Calculated properties

We ran r2SCAN0 on ferroelectric LiO3Ta and found that its calculated direct band gap is 6.432 eV. Experiment gives it a smallest direct gap of 4.9 eV (298 K).
When BiBr6CdK (P312, no. 149) is calculated with PBEsol, the bulk elastic modulus is 13 GPa.